According to r2SCAN+D3(BJ), a Sc-on-Ge substitution ($\mathrm{Sc_{Ge}}$) in phenacite-type Ge$_{3}$N$_{4}$ (1-in-12 replacement) has a net spin moment of the cell of 0.999 μB and a largest spin moment on one atom of 0.299 μB.
At the PBEsol level, neutral interstitial As ($\mathrm{As_{i}}$) in monoclinic ordered In$_{0.5}$Ga$_{0.5}$As$_{0.25}$Sb$_{0.75}$ (#6) (32-atom host supercell) (remark: doubtful) shows a net spin moment of the cell of 0.396 μB and a largest spin moment on one atom of 0.056 μB.
According to AM05, a W-on-Zr substitution ($\mathrm{W_{Zr}}$) in cubic BaZrO$_{3}$ (1-in-8 replacement) (remark: doubtful: the moment doesn't fit the electron count, so bands are partly filled on this k-mesh) has a net spin moment of the cell of 1.332 μB and a largest spin moment on one atom of 0.888 μB.
According to PBEsol, W substituting for Sn in Sn6SiO8 (I-4m2) (1 in 12) (remark: doubtful: the moment doesn't fit the electron count, so bands are partly filled on this k-mesh) has a net spin moment of the cell of 2.888 μB and a largest spin moment on one atom of 0.971 μB.
At the r2SCAN level, P substituting for O in NiAs-type BaO (P63/mmc) (1 in 24) shows a net spin moment of the cell of 1 μB.
At the r2SCAN+rVV10 level, a Si-on-Ge substitution ($\mathrm{Si_{Ge}}$) (site 1 of 8) in orthorhombic yttrium iron germanide (Y$_{4}$FeGe$_{8}$) (#25) (1-in-16 replacement) (remark: doubtful: the cells may differ in a second way, such as a distortion that only some of them made, so their differences needn't come from the stated change) shows a net spin moment of the cell of 3.514 μB and a largest spin moment on one atom of 1.857 μB.
According to r2SCAN, a Ge-on-Ga substitution ($\mathrm{Ge_{Ga}}$) in defect stannite ZnGa$_{2}$Se$_{4}$ (#121) (1-in-10 replacement) has a net spin moment of the cell of 0.995 μB and a largest spin moment on one atom of 0.153 μB.
According to r2SCAN+rVV10, a Mn-on-Cu substitution ($\mathrm{Mn_{Cu}}$) in trigonal cesium copper oxide (CsCu$_{3}$O$_{2}$) (#164) (1-in-18 replacement) has a net spin moment of the cell of 4 μB and a largest spin moment on one atom of 3.517 μB.
At the PBEsol level, a Fe-on-Pt substitution ($\mathrm{Fe_{Pt}}$) (14-fold site) in trigonal platinum nickel germanide (Pt$_{3}$Ni$_{4}$Ge$_{4}$) (#156) (1-in-9 replacement) (remark: doubtful) shows a net spin moment of the cell of 1.556 μB.
According to r2SCAN, an In-on-Si substitution ($\mathrm{In_{Si}}$) (site 2 of 2) in monoclinic Hf$_{3}$Si$_{3}$N$_{8}$ (#5) (1-in-6 replacement) has a net spin moment of the cell of 0.999 μB and a largest spin moment on one atom of 0.185 μB.
At the AK13 level, a N-on-O substitution ($\mathrm{N_{O}}$) (site 1 of 4) in triclinic potassium lead oxide (K$_{2}$PbO$_{2}$) (#2) (1-in-16 replacement) shows a net spin moment of the cell of 1 μB and a largest spin moment on one atom of 0.607 μB.
According to rVV10, an In-on-Mn substitution ($\mathrm{In_{Mn}}$) (next to 3 Br and 3 Cl) in monoclinic ordered MnClBr$_{0.5}$I$_{0.5}$ (#8) (1-in-8 replacement) (remark: doubtful: the moment doesn't fit the electron count, so bands are partly filled on this k-mesh) has a net spin moment of the cell of 4.667 μB and a largest spin moment on one atom of 4.440 μB.
At the PBEsol level, a neutral Mg monovacancy ($\mathrm{V_{Mg}}$) (site 1 of 3) in rhombohedral magnesium nickel oxide (Mg$_{5}$Ni$_{3}$O$_{8}$) (#166) (32-atom host supercell) shows a net spin moment of the cell of 9.999 μB and a largest spin moment on one atom of 1.497 μB.
According to r2SCAN+D3(BJ)-ATM, an Al-on-Ge substitution ($\mathrm{Al_{Ge}}$) in rhombohedral GeHfO$_{3}$ (#160) (1-in-7 replacement) has a net spin moment of the cell of 1 μB and a largest spin moment on one atom of 0.144 μB.
At the r2SCAN level, an I-on-S substitution ($\mathrm{I_{S}}$) in beta-CuCNS (#160) (1-in-8 replacement) shows a net spin moment of the cell of 1 μB and a largest spin moment on one atom of 0.396 μB.
According to r2SCAN, a neutral Hf monovacancy ($\mathrm{V_{Hf}}$) in orthorhombic calcium hafnium oxide (CaHfO$_{3}$) (#74) (30-atom host supercell) has a net spin moment of the cell of 4.001 μB and a largest spin moment on one atom of 0.526 μB.